[r²SCAN+rVV10] Pca2_1 Hf0.5Zr0.5O2 (001) slab in vacuum (6 cation layers), polar axis c, Hf and Zr in alternate planes, at +1.5% biaxial strain, bare, faces named by its polarization as cut (remark: not checked against measurements; the film left that phase as it relaxed, and what it became depends on the search): average M–O_3c bond length on the positive polar face = 2.05 angstrom, average Bader charge of 3-fold coordinated O on the positive polar surface = -1.28 e